Q: What does r2SCAN+U fit to orders give for potassium manganese trichloride (Pm3̄m)?
A: The magnon bandwidth by the fit to orders is 16 meV, the Curie-Weiss temperature by the fit to orders is -193 K, the magnon speed by the fit to orders is 7.0 km/s and the mean-field Néel temperature by the fit to orders is 156 K.
In experiments on KMnCl3 (β), the Curie-Weiss temperature is 1.5 K (fit above 24.3 K).

Q: What does r2SCAN meta-GGA give for Li4Ca2MgSi2N6 (C2/m)?
A: The formation energy is -1.14 eV/atom.

Task: estimate the r2SCAN+rVV10 result for dirubidium carbonate (Pnma).
Answer: magnetic moment 0.00 μB/atom

Q: What does r2SCAN+U give for F₁₂V₅ (C2)?
A: The lead of parallel spins over the best other order is -22 meV per magnetic atom.